Simulation summary

Formula & Symmetry & Case & Method & Remark & Result \\
\hline
Ti4ZnN2 & Cmcm & neutral Ti-on-Zn antisite, 42-atom cell, from the pure elements & PBEsol & - & defect formation energy 1.99 eV \\
CoAl5 & I4/mcm & Mn substituting for Co, 1 in 4 & HSE06 & doubtful: it includes the strain energy of another functional's geometry & substitution energy 1.77 eV \\
BaRhAg2In4 & R-3m & (11-20) surface, 11.5 Å film & r²SCAN & doubtful & density of states within about 0.2 eV of the Fermi level 0.390 states/eV per atom \\
monoclinic Ti$_{3}$Co$_{4}$Zn & No. 12 & - & r²SCAN & - & volume 12.7 Å³ per atom \\
monoclinic ScBiO$_{3}$(001) surface & No. 14 & 11.3 Å thick layer & HISS & doubtful: it includes the strain energy of another functional's geometry & surface energy 0.43 J/m² \\
monoclinic Gd$_{2}$Si$_{2}$O$_{7}$(010) surface & No. 14 & 16.5 Å thick layer & HISS & - & computed band gap 6.30 eV \\
tetragonal ScHfCo$_{2}$(110) surface & No. 123 & 6.6 Å thick layer & HSE06 & - & net moment 0.31 μB per atom \\
hexagonal Zr$_{4}$AlC$_{2}$Sb & No. 187 & neutral vacancy on the Sb sublattice, 32-atom host supercell, chemical potentials taken from the elemental phases & HSE06 & doubtful: it includes the strain energy of another functional's geometry & defect formation energy 2.15 eV \\
hexagonal BaPd$_{5}$ & No. 191 & Sr on the Ba site, 1 of 6 replaced & HSE06 & - & density of states within about 0.4 eV of the Fermi level 0.632 states/eV per atom \\
monoclinic In$_{2}$GaF$_{6}$ & No. 12 & - & HSE06 & - & computed band gap 0.00 eV \\
rhombohedral LaZrN$_{2}$ & No. 166 & - & optB86b-vdW & - & density of states within about 0.4 eV of the Fermi level 0.285 states/eV per atom \\
CdYCu & P-62m & - & PBEsol & - & volume 20.0 Å³ per atom \\
tetragonal MnGaGe & No. 129 & Sn on the Ge site, 1 of 8 replaced & HSE06 & - & substitution energy 0.21 eV \\
trigonal Fe$_{2}$Ni$_{7}$ & No. 162 & Mn on the Ni site (next to 6 Fe and 6 Ni), 1 of 21 replaced & SevenNet-0 (machine-learned potential) & - & substitution energy 0.40 eV \\
monoclinic CaLaCuTe$_{3}$(001) surface & No. 11 & 9.6 Å thick layer & HSE06 & - & electron affinity 3.62 eV \\
AuF2 & Cmce & sheet, 2 layers & r2SCAN+D4 & doubtful: the k-mesh, or the interpolation on it, may be too coarse & density of states within about 0.2 eV of the Fermi level 0.355 states/eV per atom \\